Computed values

Within PBE+D3(BJ), TaAlF$_{5}$ (Immm, no. 71) ((001) in-plane biaxial strain of +3%) is found to have a distance from aluminum to the furthest atom in its first coordination sphere of 1.859 Å and a lattice strain Δd/d$_{0}$ of the (001) planes of -0.617 %. Within LDA, In$_{2}$Al$_{5}$ (C2/m, no. 12) ((100) in-plane biaxial strain of +0.5%) is found to have a distance from aluminum to the furthest atom in its first coordination sphere of 3.223 Å and a lattice strain Δd/d$_{0}$ of the (100) planes of -0.475 %. YAlO$_{3}$ (Imma, no. 74) was studied in PBEsol, where its distance from aluminum to the furthest atom in its first coordination sphere equals 1.914 Å. RuCuAl$_{4}$ (P2$_{1}$/m, no. 11) (+3% [001] uniaxial strain) was studied in PBEsol, where its distance from aluminum to the furthest atom in its first coordination sphere equals 3.128 Å. AlVAs$_{2}$I$_{2}$ (Amm2, no. 38) was studied in PBE+D3(BJ), where its distance from aluminum to the furthest atom in its first coordination sphere equals 2.550 Å. Ga$_{6}$AlAs$_{6}$Sb (Cm, no. 8) (under an applied pressure of 1 GPa) was studied in PBEsol, where its distance from aluminum to the furthest atom in its first coordination sphere equals 2.593 Å and its relative volume change equals -1.422 %. Within PBE, Al$_{4}$PAs$_{3}$ (Amm2, no. 38) is found to have a distance from aluminum to the furthest atom in its first coordination sphere of 2.487 Å. Within PBEsol, Sc$_{3}$Al$_{2}$N$_{5}$ (C2/m, no. 12) ((100) in-plane biaxial strain of -3%) is found to have a distance from aluminum to the furthest atom in its first coordination sphere of 2.148 Å and a lattice strain Δd/d$_{0}$ of the (100) planes of 1.673 %. In$_{3}$Ga$_{2}$Al$_{3}$P$_{8}$ (Cm, no. 8) ((001) in-plane biaxial strain of +0.75%) was studied in r2SCAN, where its distance from aluminum to the furthest atom in its first coordination sphere equals 2.428 Å and its lattice strain Δd/d$_{0}$ of the (001) planes equals -0.433 %. Within PBEsol, Co$_{2}$NiAgAl$_{4}$ (Pmmm, no. 47) is found to have a distance from aluminum to the furthest atom in its first coordination sphere of 3.043 Å. InAlN$_{2}$ (Cm, no. 8) (-1.5% [010] uniaxial strain) was studied in PBEsol, where its distance from aluminum to the furthest atom in its first coordination sphere equals 1.960 Å and its mean strain normal to the load axis equals 0.412 %. CoAl$_{7}$ (Pmmm, no. 47) ((001) in-plane biaxial strain of +1%) was studied in PBEsol, where its distance from aluminum to the furthest atom in its first coordination sphere equals 2.930 Å and its lattice strain Δd/d$_{0}$ of the (001) planes equals -0.722 %.